DFT results

CoCu [P3m1], Ni-on-Cu substitution (site 4 of 4), 25% Ni / vdW-DF-cx / mean density of states in a window of roughly ±0.4 eV centred on E_F: 0.907 states/eV per atom / spin polarization around the Fermi energy: -46.93 % / total spin magnetic moment of the cell: 6.504 Bohr magnetons / largest atomic spin magnetic moment: 1.620 Bohr magnetons
AgAuLa₂Si₂ [C2/m] / r²SCAN+D3(BJ)+SOC / mean density of states in a window of roughly ±0.4 eV centred on E_F: 0.452 states/eV per atom
Mo₄Si₁₀V [I4/mmm], Sb-on-Si substitution (site 5 of 5), 5% Sb / r²SCAN+rVV10 / mean density of states in a window of roughly ±0.4 eV centred on E_F: 0.170 states/eV per atom
P₂W [C2/m], Cd-on-W substitution, 1 in 12 / HSE03 / mean density of states in a window of roughly ±0.4 eV centred on E_F: 0.245 states/eV per atom
Ge₃Ir₄La₂Ti [P4̄m2] / HSE06 / mean density of states in a window of roughly ±0.4 eV centred on E_F: 0.474 states/eV per atom
ScZn₂ [P6̄2m] / r²SCAN+SOC / mean density of states in a window of roughly ±0.4 eV centred on E_F: 0.488 states/eV per atom
CoNi₃Si₄Yb₂ [C222] / r2SCAN (remark: 4f moments left out) / mean density of states in a window of roughly ±0.4 eV centred on E_F: 0.511 states/eV per atom / spin polarization around the Fermi energy: 3.94 % / largest atomic spin magnetic moment: 0.964 Bohr magnetons
Mo₄Si₅Ti₂ [C2/c] / r²SCAN+SOC / mean density of states in a window of roughly ±0.4 eV centred on E_F: 0.583 states/eV per atom
AlHfRh [Pnma] / HSE06 / mean density of states in a window of roughly ±0.4 eV centred on E_F: 0.369 states/eV per atom
AgGaSr₂ [P4/mmm], neutral antisite Ag on the Ga sublattice, 32-atom cell / PBEsol / mean density of states in a window of roughly ±0.4 eV centred on E_F: 0.665 states/eV per atom
Al₃NiPtRh [P4mm] / r2SCAN / mean density of states in a window of roughly ±0.4 eV centred on E_F: 0.368 states/eV per atom
AgInSn [F4̄3m] / PBEsol (remark: doubtful) / mean density of states in a window of roughly ±0.4 eV centred on E_F: 0.336 states/eV per atom
NbS [P3m1], In-on-Nb substitution, 1 in 18 / PBEsol / mean density of states in a window of roughly ±0.4 eV centred on E_F: 0.616 states/eV per atom
Ru5Co [R32], neutral Ru vacancy (next to 2 Co and 10 Ru), 24-atom cell / r2SCAN / mean density of states in a window of roughly ±0.4 eV centred on E_F: 0.957 states/eV per atom / spin polarization around the Fermi energy: -2.42 % / largest atomic spin magnetic moment: 1.623 Bohr magnetons
AlLa₂Rh₃ [R3̄m] / LDA (VWN) / mean density of states in a window of roughly ±0.4 eV centred on E_F: 0.442 states/eV per atom
In₆N₂P₃Sb [Pm], Se-on-P substitution (site 3 of 3), 1 in 6 / r2SCAN / mean density of states in a window of roughly ±0.4 eV centred on E_F: 0.131 states/eV per atom
CNbTa [Pmc2₁] / AM05 / mean density of states in a window of roughly ±0.4 eV centred on E_F: 0.351 states/eV per atom
Ca₂PRh₃ [R3̄m], Ni-on-Rh substitution, 1 in 12 / r²SCAN+rVV10 / mean density of states in a window of roughly ±0.4 eV centred on E_F: 0.450 states/eV per atom
NbMoWSe6 [Cm] / r2SCAN / mean density of states in a window of roughly ±0.4 eV centred on E_F: 0.360 states/eV per atom
Fe5B2Si [I4/mcm], Mg substituting for Si, 1 in 4 / r²SCAN+rVV10 / mean density of states in a window of roughly ±0.4 eV centred on E_F: 0.503 states/eV per atom / spin polarization around the Fermi energy: -36.26 % / total spin magnetic moment of the cell: 45.33 Bohr magnetons / largest atomic spin magnetic moment: 2.615 Bohr magnetons
Fe₃MnNi₈ [F222], Pt-on-Fe substitution (next to 12 Ni), 1 in 9 / v2-sregTM / mean density of states in a window of roughly ±0.4 eV centred on E_F: 0.889 states/eV per atom / spin polarization around the Fermi energy: -53.93 % / total spin magnetic moment of the cell: 48.67 Bohr magnetons / largest atomic spin magnetic moment: 3.296 Bohr magnetons
AgCu₉ [Pmmm], neutral Ag vacancy, 40-atom cell / r2SCAN / mean density of states in a window of roughly ±0.4 eV centred on E_F: 0.287 states/eV per atom
N₄TaW₃ [Pmm2], neutral H in an interstitial position, 32-atom cell / HSE06 / mean density of states in a window of roughly ±0.4 eV centred on E_F: 0.328 states/eV per atom
Au4In5Sn3 [R3m] / r2SCAN / mean density of states in a window of roughly ±0.4 eV centred on E_F: 0.329 states/eV per atom
Ni3Sn-type InTi₃, Hf-on-Ti substitution, 1 in 18 / PBEsol / mean density of states in a window of roughly ±0.4 eV centred on E_F: 1.226 states/eV per atom
GeLa₄Mg₃ [P4/mmm], Cd-on-Mg substitution (14-fold site), 1 in 12 / HSE06 / mean density of states in a window of roughly ±0.4 eV centred on E_F: 0.747 states/eV per atom
PdRhSe3 [R-3], neutral He interstitial, 30-atom cell / r²SCAN+D3(BJ)-ATM / mean density of states in a window of roughly ±0.4 eV centred on E_F: 0.503 states/eV per atom
BiIn₂Ni₆Sb [P6̄m2], neutral C in an interstitial position, 30-atom cell / PBEsol / mean density of states in a window of roughly ±0.4 eV centred on E_F: 0.564 states/eV per atom
MoTa₆W [I4/mmm], neutral antisite Mo on the W sublattice, 32-atom cell / HSEsol / mean density of states in a window of roughly ±0.4 eV centred on E_F: 0.899 states/eV per atom
PtPdTe3S, Cu substituting for Pt in a sheet, 1 in 4 / LDA / mean density of states in a window of roughly ±0.4 eV centred on E_F: 0.438 states/eV per atom
La₃Ni₇Pd₂ [C2/m], Au-on-Pd substitution, 1 in 6 / r²SCAN+rVV10 / mean density of states in a window of roughly ±0.4 eV centred on E_F: 0.728 states/eV per atom
K4Au7Ge2 [R-3m] / r²SCAN+SOC / mean density of states in a window of roughly ±0.4 eV centred on E_F: 0.234 states/eV per atom